Relaxed structures from a DFT study of the aqueous cleavage of the Ge-Si bond of GeH(SiH3)2-SiH3 (a cluster model of SiGe) by HF2⁻ with NH4⁺; 3 further explicit waters, its parts already together

They can include metastable forms and fragments. Learned potentials proposed many of the starting structures.

The reactants' complex (2 F, 1 Ge, 21 H, 1 N, 3 O and 3 Si atoms, singlet), relaxed in B3LYP-D4 in a continuum of water:
31
pbc="F F F"
Si 0.771 -1.747 -2.081
Ge 0.626 0.489 -1.246
Si 2.818 1.38 -0.902
Si -0.624 1.853 -2.759
F -2.875 1.408 0.935
F -1.621 0.77 2.763
N -1.172 -1.752 1.741
O 1.041 1.021 2.845
O -2.853 -0.96 -0.458
O 1.661 -1.492 1.907
H 1.499 -2.621 -1.123
H -0.582 -2.317 -2.307
H 1.505 -1.752 -3.373
H -0.106 0.482 0.108
H 2.746 2.715 -0.25
H 3.615 0.475 -0.033
H 3.525 1.527 -2.202
H -1.99 1.298 -2.949
H 0.051 1.904 -4.082
H -0.748 3.241 -2.24
H -2.293 1.139 1.783
H -1.519 -2.583 2.23
H -1.644 -1.659 0.82
H -1.393 -0.891 2.285
H -0.135 -1.804 1.64
H 1.308 1.765 2.285
H 0.054 1.001 2.794
H -2.511 -0.832 -1.356
H -2.901 -0.058 -0.074
H 1.547 -0.553 2.196
H 2.199 -1.447 1.102

The products' complex (2 F, 1 Ge, 21 H, 1 N, 3 O and 3 Si atoms, singlet), relaxed in B3LYP-D4 in a continuum of water:
31
pbc="F F F"
Si 1.406 1.11 1.453
Ge 0.958 -1.234 1.612
Si 0.79 -2.613 -0.333
Si 3.248 0.183 -2.109
F 2.613 -1.826 2.286
F -1.141 -0.519 0.781
N -1.236 0.774 -1.556
O -2.461 1.503 1.87
O -2.06 3.162 -0.28
O -3.071 -2.344 0.812
H 1.128 1.596 0.079
H 2.83 1.389 1.772
H 0.548 1.86 2.406
H 0.106 -1.67 2.817
H 2.03 -3.409 -0.527
H 0.575 -1.774 -1.538
H -0.358 -3.547 -0.194
H 3.778 -0.796 -3.089
H 4.157 1.353 -2.029
H 1.901 0.631 -2.535
H 3.159 -0.459 -0.775
H -1.933 0.405 -2.212
H -1.508 1.736 -1.247
H -1.187 0.17 -0.696
H -0.321 0.8 -2.018
H -1.996 0.703 1.516
H -3.389 1.239 1.958
H -1.337 3.771 -0.066
H -2.224 2.653 0.554
H -2.337 -1.683 0.798
H -2.665 -3.163 0.492
